Compound, System, Theory, Remark, Result
Ruddlesden-Popper Sr3Ti2O7 with 1 Sr replaced by K and 1 Ti replaced by Ta per 2 formula units, "lowest arrangement found, stress-free, space group C2, the ideal Ruddlesden-Popper cell's axes a ≤ b, single domain at 0 K and fixed strain", LDA, "the same calculation in r2SCAN+rVV10 missed its lab check; the cell is polar, so this may be a frozen ferroelectric's response; its symmetry isn't settled", mean static permittivity 87.3; static permittivity along a 116; static permittivity along b 125; static permittivity along c 20.8
polar orthorhombic (Pca21) ZrO2 with Ge on 3.12% of the cation sites, "stress-free, one quasi-random Zr31GeO64 cell", HSE, -, mean static permittivity (at fixed strain) 25.4; static permittivity along the long axis a (at fixed strain) 20.8; static permittivity along b (at fixed strain) 27.8; static permittivity along the polar axis c (at fixed strain) 27.6
tetragonal (P42/nmc) ZrO2 with La on 6.25% of the cation sites and V on 6.25% of the cation sites, "stress-free, one quasi-random Zr28La2V2O64 cell", r2SCAN+rVV10, this method missed its lab check, mean static permittivity (at fixed strain) 37.8; lowest principal static permittivity (at fixed strain) 24.2; middle principal static permittivity (at fixed strain) 44.0; highest principal static permittivity (at fixed strain) 45.1
"HfO2 in the tetragonal P42/nmc structure with Sr replacing 3.12% of the cations, charge-balanced by vacancies on 1.56% of the O sites", "coherent with the (001) plane of the polar phase at -3% biaxial strain, in its own most stable orientation, one SQS supercell (Hf31SrO63)", GGA-PBEsol, "the same calculation in r2SCAN+rVV10 missed its lab check; the tetragonal cell is distorted, and is tetragonal only on average", "mean static permittivity (at fixed strain) 38.0; static permittivity normal to the film (at fixed strain, with its fourfold axis along the film's normal) 30.7; lowest principal static permittivity (at fixed strain) 24.5; middle principal static permittivity (at fixed strain) 30.2; highest principal static permittivity (at fixed strain) 59.3"
defective SrHfO3 in the perovskite structure with 2 H_int and 1 strontium vacancy per 8-formula-unit cell, "most favorable arrangement found, cell and ions relaxed, space group Pm, pseudo-cubic axes with a ≤ b ≤ c, monodomain fixed-strain response at 0 K", LDA, the same calculation in r2SCAN+rVV10 missed its lab check, mean static permittivity 26.4; static permittivity along a 26.9; static permittivity along b 26.6; static permittivity along c 25.6
polar o-HfO2 with 12.5% of the cations replaced by Ti, "(111) epitaxial film, 0% biaxial strain, alloy modeled by one Hf28Ti4O64 SQS", GGA-PBEsol, not checked against measurements, mean static permittivity (at fixed strain) 26.8; static permittivity normal to the film (at fixed strain) 26.4; mean optical permittivity 5.45; static permittivity along the long axis a (at fixed strain) 23.5; static permittivity along b (at fixed strain) 29.6; static permittivity along the polar axis c (at fixed strain) 27.3
tetragonal (P42/nmc) Hf0.5Zr0.5O2 with Y on 6.25% of the cation sites and compensating vacancies on 1.56% of the O sites, "clamped to the polar phase's (001) plane at -3% biaxial strain, in its own lowest orientation, one quasi-random Hf15Zr15Y2O63 cell", r²SCAN, the same calculation in r2SCAN+rVV10 missed its lab check, "mean static permittivity (at fixed strain) 44.4; static permittivity normal to the film (at fixed strain, with its fourfold axis along the film's normal) 19.4; lowest principal static permittivity (at fixed strain) 19.4; middle principal static permittivity (at fixed strain) 48.9; highest principal static permittivity (at fixed strain) 64.8"
Sn-doped tetragonal ZrO2 (P42/nmc) with 18.8% of the cation sites substituted, "no applied stress, one SQS realization with cell contents Zr26Sn6O64", LDA, the same calculation in r2SCAN+rVV10 missed its lab check, mean static permittivity (at fixed strain) 50.8; lowest principal static permittivity (at fixed strain) 24.0; middle principal static permittivity (at fixed strain) 56.2; highest principal static permittivity (at fixed strain) 72.3
"ZrO2:La,Ti (P21/c monoclinic), La on 6.25% and Ti on 3.12% of cation sites, compensating vacancies on 1.56% of O sites", "no applied stress, one SQS realization with cell contents Zr29La2TiO63", r²SCAN, -, mean static permittivity (at fixed strain) 21.3; lowest principal static permittivity (at fixed strain) 18.2; middle principal static permittivity (at fixed strain) 22.0; highest principal static permittivity (at fixed strain) 23.9
tetragonal (P42/nmc) ZrO2 with Ti on 3.12% of the cation sites, "stress-free, one quasi-random Zr31TiO64 cell", LDA, the same calculation in r2SCAN+rVV10 missed its lab check, mean static permittivity (at fixed strain) 40.2; lowest principal static permittivity (at fixed strain) 21.3; middle principal static permittivity (at fixed strain) 49.4; highest principal static permittivity (at fixed strain) 50.0
"ZrO2 in the tetragonal P42/nmc structure with Mg replacing 3.12% of the cations, charge-balanced by vacancies on 1.56% of the O sites", "coherent with the (111) plane of the polar phase at -2% biaxial strain, in its own most stable orientation, one SQS supercell (Zr31MgO63)", GGA-PBEsol, the same calculation in r2SCAN+rVV10 missed its lab check, "mean static permittivity (at fixed strain) 51.2; static permittivity normal to the film (at fixed strain, with its fourfold axis at about 55° to the film's normal) 72.0; lowest principal static permittivity (at fixed strain) 20.4; middle principal static permittivity (at fixed strain) 40.9; highest principal static permittivity (at fixed strain) 92.3"
"HfO2:(Ga,Nb) in the polar Pca2₁ phase, on 12.5% and 12.5% of cation sites respectively", "no applied stress, one SQS realization with cell contents Hf24Ga4Nb4O64", r2SCAN+rVV10, -, mean static permittivity (at fixed strain) 24.8; static permittivity along the long axis a (at fixed strain) 19.6; static permittivity along b (at fixed strain) 27.5; static permittivity along the polar axis c (at fixed strain) 27.2
polar orthorhombic (Pca21) Hf0.5Zr0.5O2 with Lu on 3.12% of the cation sites and Ta on 3.12% of the cation sites, "stress-free, one quasi-random Hf15Zr15LuTaO64 cell", LDA, -, mean static permittivity (at fixed strain) 22.8; static permittivity along the long axis a (at fixed strain) 20.3; static permittivity along b (at fixed strain) 25.2; static permittivity along the polar axis c (at fixed strain) 23.1
"nickel-doped HfO2, monoclinic P21/c polymorph, 6.25% cation-site substitution, 3.12% of O sites vacant as compensation", "no applied stress, one SQS realization with cell contents Hf30Ni2O62", LDA, "the gap is narrow, which makes responses unsure", mean static permittivity (at fixed strain) 17.0; lowest principal static permittivity (at fixed strain) 14.3; middle principal static permittivity (at fixed strain) 17.6; highest principal static permittivity (at fixed strain) 19.0
polar orthorhombic (Pca21) ZrO2 with La on 3.12% of the cation sites and F on 1.56% of the anion sites, "no applied stress, one SQS realization with cell contents Zr31LaO63F", HSE, -, mean static permittivity (at fixed strain) 25.2; static permittivity along the long axis a (at fixed strain) 21.2; static permittivity along b (at fixed strain) 27.2; static permittivity along the polar axis c (at fixed strain) 27.2
polar orthorhombic (Pca21) Hf0.5Zr0.5O2 with Al on 6.25% of the cation sites and compensating vacancies on 1.56% of the O sites, "(111) epitaxial film, +2% biaxial strain, alloy modeled by one Hf15Zr15Al2O63 SQS", r2SCAN+rVV10, not checked against measurements, mean static permittivity (at fixed strain) 25.8; static permittivity normal to the film (at fixed strain) 26.7; mean optical permittivity 4.76; static permittivity along the long axis a (at fixed strain) 20.6; static permittivity along b (at fixed strain) 27.0; static permittivity along the polar axis c (at fixed strain) 29.7
rutile-phase TiO2, "(100) film at +2% biaxial strain, space group Pnn2, the ideal rutile cell's axes, single domain at 0 K and fixed strain", GGA-PBEsol, "the same calculation in r2SCAN+rVV10 missed its lab check; functionals disagree on how polar it is; the cell is polar, so this may be a frozen ferroelectric's response; undoped rutile TiO2 comes out much too soft", mean static permittivity 172; static permittivity normal to the film 147; static permittivity along a 147; static permittivity along b 226; static permittivity along c 144
"(Y, F) co-doped anatase TiO2 (1 Y_Ti + 1 F_O in 8 f.u.)", "most stable configuration found, fully relaxed cell, monoclinic Cm, parent anatase axes with a ≤ b, monodomain, constant strain, T = 0 K", LDA, "the same calculation in r2SCAN+rVV10 missed its lab check; functionals disagree over twofold along one direction; functionals give different space groups; the cell is polar, so this may be a frozen ferroelectric's response", mean static permittivity 48.3; static permittivity along a 35.5; static permittivity along b 86.2; static permittivity along c 23.1
"bismuth-doped Hf0.5Zr0.5O2, monoclinic P21/c polymorph, 12.5% cation-site substitution, 3.12% of O sites vacant as compensation", "no applied stress, one SQS realization with cell contents Hf14Zr14Bi4O62", LDA, -, mean static permittivity (at fixed strain) 20.3; lowest principal static permittivity (at fixed strain) 17.1; middle principal static permittivity (at fixed strain) 20.5; highest principal static permittivity (at fixed strain) 23.2
"HfO2:(Sc,Nb) in the polar Pca2₁ phase, on 12.5% and 12.5% of cation sites respectively", "no applied stress, one SQS realization with cell contents Hf24Sc4Nb4O64", LDA, -, mean static permittivity (at fixed strain) 23.0; static permittivity along the long axis a (at fixed strain) 20.9; static permittivity along b (at fixed strain) 25.4; static permittivity along the polar axis c (at fixed strain) 22.9
"Hf0.5Zr0.5O2 in the tetragonal P42/nmc structure with Ni replacing 9.38% of the cations, charge-balanced by vacancies on 4.69% of the O sites", "no applied stress, one SQS realization with cell contents Zr15Hf14Ni3O61", LDA, "the same calculation in r2SCAN+rVV10 missed its lab check; the tetragonal cell is distorted, and is tetragonal only on average", mean static permittivity (at fixed strain) 29.4; lowest principal static permittivity (at fixed strain) 21.1; middle principal static permittivity (at fixed strain) 30.9; highest principal static permittivity (at fixed strain) 36.1
"calcium-doped ZrO2, monoclinic P21/c polymorph, 3.12% cation-site substitution, 1.56% of O sites vacant as compensation", "coherent with the (111) plane of the polar phase at +2% biaxial strain, in its own most stable orientation, one SQS supercell (Zr31CaO63)", r²SCAN, not checked against measurements, "mean static permittivity (at fixed strain) 21.4; static permittivity normal to the film (at fixed strain, with its long axis at about 55° to the film's normal, its twofold axis at about 55° to the film's normal and the normal within its obtuse angle) 22.4; mean optical permittivity 4.93; lowest principal static permittivity (at fixed strain) 18.0; middle principal static permittivity (at fixed strain) 22.8; highest principal static permittivity (at fixed strain) 23.3"
polar o-Hf0.5Zr0.5O2 with 6.25% of the cations replaced by Ge, "(001) epitaxial film, 0% biaxial strain, alloy modeled by one Hf15Zr15Ge2O64 SQS", LDA, not checked against measurements, mean static permittivity (at fixed strain) 23.6; static permittivity normal to the film (at fixed strain) 25.3; mean optical permittivity 5.29; static permittivity along the long axis a (at fixed strain) 19.5; static permittivity along b (at fixed strain) 25.8; static permittivity along the polar axis c (at fixed strain) 25.3
monoclinic (P21/c) HfO2 with Ba on 3.12% of the cation sites and compensating vacancies on 1.56% of the O sites, "clamped to the polar phase's (111) plane at +3% biaxial strain, in its own lowest orientation, one quasi-random Hf31BaO63 cell", LDA, not checked against measurements, "mean static permittivity (at fixed strain) 18.7; static permittivity normal to the film (at fixed strain, with its long axis at about 55° to the film's normal, its twofold axis at about 55° to the film's normal and the normal within its obtuse angle) 19.3; mean optical permittivity 5.09; lowest principal static permittivity (at fixed strain) 15.4; middle principal static permittivity (at fixed strain) 19.8; highest principal static permittivity (at fixed strain) 21.0"
monoclinic (P21/c) Hf0.5Zr0.5O2 with Ti on 6.25% of the cation sites, "clamped to the polar phase's (111) plane at -2% biaxial strain, in its own lowest orientation, one quasi-random Hf15Zr15Ti2O64 cell", LDA, not checked against measurements; the monoclinic phase is strongly distorted, "mean static permittivity (at fixed strain) 23.7; static permittivity normal to the film (at fixed strain, with its long axis at about 55° to the film's normal, its twofold axis at about 55° to the film's normal and the normal within its acute angle) 22.1; mean optical permittivity 5.25; lowest principal static permittivity (at fixed strain) 16.7; middle principal static permittivity (at fixed strain) 22.1; highest principal static permittivity (at fixed strain) 32.2"
"ZrO2:(Zn,Mo) in the polar Pca2₁ phase, on 3.12% and 3.12% of cation sites respectively", "no applied stress, one SQS realization with cell contents Zr30ZnMoO64", LDA, -, mean static permittivity (at fixed strain) 26.1; static permittivity along the long axis a (at fixed strain) 22.4; static permittivity along b (at fixed strain) 28.3; static permittivity along the polar axis c (at fixed strain) 27.6
RP-structured Ca2ZrO4, "(001) film at +2% biaxial strain, space group Pbca, the ideal Ruddlesden-Popper cell's axes a ≤ b, single domain at 0 K and fixed strain", r2SCAN+rVV10 with PBEsol's Born charges and ε∞, not checked against measurements, mean static permittivity 23.7; static permittivity normal to the film 13.8; static permittivity along a 28.6; static permittivity along b 28.6; static permittivity along c 13.8
polar orthorhombic (Pca21) ZrO2 with Ga on 6.25% of the cation sites and F on 3.12% of the anion sites, "no applied stress, one SQS realization with cell contents Zr30Ga2O62F2", GGA-PBEsol, -, mean static permittivity (at fixed strain) 26.4; static permittivity along the long axis a (at fixed strain) 22.5; static permittivity along b (at fixed strain) 28.1; static permittivity along the polar axis c (at fixed strain) 28.6
m-ZrO2 (P21/c), "epitaxially strained to the (011) plane of the polar phase at -1% biaxial strain, in its own lowest-energy orientation", r²SCAN, not checked against measurements, "mean static permittivity (at fixed strain) 23.8; static permittivity normal to the film (at fixed strain, with its long axis at about 45° to the film's normal, its twofold axis in the film's plane and the normal within its acute angle) 20.7; mean optical permittivity 4.86; lowest principal static permittivity (at fixed strain) 17.6; middle principal static permittivity (at fixed strain) 25.2; highest principal static permittivity (at fixed strain) 28.6"
rock-salt polymorph of MgO, "(001) film at 0% biaxial strain, space group Fm-3m, pseudocubic axes a ≤ b, single domain at 0 K and fixed strain", GGA-PBEsol, "not checked against measurements; r2SCAN+rVV10 misses the rise in permittivity seen in real (Be,Mg)O films", mean static permittivity 10.1; static permittivity normal to the film 10.1; static permittivity along a 10.1; static permittivity along b 10.1; static permittivity along c 10.1
"(Sb, N) co-doped anatase TiO2 (2 Sb_Ti + 2 N_O in 8 f.u.)", "lowest arrangement found, stress-free, space group Pmm2, the ideal anatase cell's axes a ≤ b, single domain at 0 K and fixed strain", LDA, "the same calculation in r2SCAN+rVV10 missed its lab check; functionals disagree over twofold along one direction; functionals disagree on whether it's polar; the cell is polar, so this may be a frozen ferroelectric's response", mean static permittivity 43.8; static permittivity along a 40.7; static permittivity along b 70.6; static permittivity along c 20.2
"HfO2:(Ca,Mo) in the polar Pca2₁ phase, on 6.25% and 6.25% of cation sites respectively", "no applied stress, one SQS realization with cell contents Hf28Ca2Mo2O64", r²SCAN, -, mean static permittivity (at fixed strain) 24.5; static permittivity along the long axis a (at fixed strain) 20.8; static permittivity along b (at fixed strain) 26.7; static permittivity along the polar axis c (at fixed strain) 26.0